1. Mg0.3125Cd0.125Zn0.5625O/ZnO on GaN(0001): HSE06 with spin–orbit coupling CBO (ZnO − Mg$_{0.3125}$Cd$_{0.125}$Zn$_{0.5625}$O) -0.080 eV, theoretical energy gap of Mg$_{0.3125}$Cd$_{0.125}$Zn$_{0.5625}$O 2.659 eV, theoretical energy gap of ZnO 2.459 eV
2. KNbO$_{3}$/PbSnO$_{3}$ heterostructure, (001) orientation, at the in-plane lattice constant of KTaO$_{3}$: a dielectric-dependent hybrid with spin–orbit coupling (remark: this method failed a lab check: barrier for electrons) CBO (PbSnO$_{3}$ − KNbO$_{3}$) 0.692 eV
3. β-Al$_{0.25}$Ga$_{1.75}$O$_{3}$/β-Ga$_{2}$O$_{3}$ heterostructure, (010) orientation, at the in-plane lattice constant of β-AlIn$_{0.25}$Ga$_{0.75}$O$_{3}$: a dielectric-dependent hybrid with spin–orbit coupling CBO (β-Ga$_{2}$O$_{3}$ − β-Al$_{0.25}$Ga$_{1.75}$O$_{3}$) -0.235 eV, theoretical energy gap of β-Al$_{0.25}$Ga$_{1.75}$O$_{3}$ 5.318 eV, theoretical energy gap of β-Ga$_{2}$O$_{3}$ 5.113 eV
4. Al$_{0.4375}$Ga$_{0.5625}$P/AlAs$_{0.1875}$P$_{0.8125}$ heterostructure, (001) orientation, at the in-plane lattice constant of Al$_{0.25}$Ga$_{0.75}$P: HSE06 with spin–orbit coupling CBO (AlAs$_{0.1875}$P$_{0.8125}$ − Al$_{0.4375}$Ga$_{0.5625}$P) -0.351 eV, VBO (Al$_{0.4375}$Ga$_{0.5625}$P − AlAs$_{0.1875}$P$_{0.8125}$) 0.165 eV, theoretical energy gap of Al$_{0.4375}$Ga$_{0.5625}$P 2.229 eV, theoretical energy gap of AlAs$_{0.1875}$P$_{0.8125}$ 2.042 eV
5. Al$_{0.125}$Ga$_{0.875}$N/Al$_{0.5}$Ga$_{0.5}$N heterostructure, (0001) orientation, at the in-plane lattice constant of GaN: HSE06 with spin–orbit coupling CBO (Al$_{0.5}$Ga$_{0.5}$N − Al$_{0.125}$Ga$_{0.875}$N) 0.426 eV, theoretical energy gap of Al$_{0.125}$Ga$_{0.875}$N 3.466 eV, theoretical energy gap of Al$_{0.5}$Ga$_{0.5}$N 4.121 eV
6. Al$_{0.4375}$Ga$_{0.5625}$As$_{0.25}$Sb$_{0.75}$/InP$_{0.875}$Sb$_{0.125}$ heterostructure, (001) orientation, at the in-plane lattice constant of InP: HSE06 with spin–orbit coupling CBO (InP$_{0.875}$Sb$_{0.125}$ − Al$_{0.4375}$Ga$_{0.5625}$As$_{0.25}$Sb$_{0.75}$) -0.803 eV, VBO (Al$_{0.4375}$Ga$_{0.5625}$As$_{0.25}$Sb$_{0.75}$ − InP$_{0.875}$Sb$_{0.125}$) 0.573 eV, theoretical energy gap of Al$_{0.4375}$Ga$_{0.5625}$As$_{0.25}$Sb$_{0.75}$ 1.155 eV, theoretical energy gap of InP$_{0.875}$Sb$_{0.125}$ 0.925 eV
7. In$_{0.25}$Ga$_{0.75}$N/In$_{0.125}$Ga$_{0.875}$N heterostructure, (0001) orientation, at the in-plane lattice constant of Mg$_{0.25}$Zn$_{0.75}$O: HSE06 with spin–orbit coupling CBO (In$_{0.125}$Ga$_{0.875}$N − In$_{0.25}$Ga$_{0.75}$N) 0.282 eV, theoretical energy gap of In$_{0.25}$Ga$_{0.75}$N 2.292 eV, theoretical energy gap of In$_{0.125}$Ga$_{0.875}$N 2.682 eV
8. β-Al$_{1.5}$Ga$_{0.5}$O$_{3}$/β-Al$_{0.75}$Ga$_{1.25}$O$_{3}$ heterostructure, ($\bar{2}$01) orientation, at the in-plane lattice constant of β-Al$_{0.75}$Ga$_{1.25}$O$_{3}$: a dielectric-dependent hybrid with spin–orbit coupling CBO (β-Al$_{0.75}$Ga$_{1.25}$O$_{3}$ − β-Al$_{1.5}$Ga$_{0.5}$O$_{3}$) -0.653 eV, theoretical energy gap of β-Al$_{1.5}$Ga$_{0.5}$O$_{3}$ 6.859 eV, theoretical energy gap of β-Al$_{0.75}$Ga$_{1.25}$O$_{3}$ 5.946 eV